First-principles data

Crystal & Space group & Functional & Average volume per atom [Å^3/atom] \\
\hline
Sc$_2$Ge$_2$Te$_5$ & P$\bar{3}$m1 & LDA & 27.1 \\